Computed values

* MgGdAg in P-62m, (10-10) surface, 13.2 Å film: HSE06 (remark: not the ground state) net moment 2.73 μB/atom
* tetragonal HfCrN in P4/nmm, no. 129, (100) face, t_film = 9.3 Å: r²SCAN (remark: doubtful) net moment 0.39 μB/atom
* cubic K2NaCuF6 in Fm-3m, no. 225: r²SCAN+SOC (remark: not the ground state) net moment 0.20 μB/atom
* tetragonal MnAl3 in P4_2/mnm, no. 136, (100) face, t_film = 9.3 Å: HSE06 net moment 0.70 μB/atom
* trigonal LaNiO6I in P312, no. 149: PBEsol net moment 0.22 μB/atom
* Fe12GaGe3 in Imm2: r²SCAN net moment 1.81 μB/atom
* tetragonal FeRh5Ga4 in P4/mmm, no. 123, (110) face, t_film = 4.2 Å: HSE06 net moment 0.51 μB/atom
* Ir2BiO6 in P-31m: HISS (remark: not the ground state) net moment 0.32 μB/atom